Computed values

- ZrGa2-type TiAl₂: DFT (PBEsol) (remark: without LO-TO splitting) highest Γ-point phonon frequency 357 1/cm
- Mg₃HgS₃Se (space group Cm): DFT (r2SCAN) (remark: without LO-TO splitting) highest Γ-point phonon frequency 344 1/cm
- L12 Ni3Fe (space group Pm-3m): EAM (force field) (remark: without LO-TO splitting) highest Γ-point phonon frequency 311 1/cm
- Cd2PbSSeTe (space group I4mm): DFT (PBEsol) (remark: without LO-TO splitting) highest Γ-point phonon frequency 167 1/cm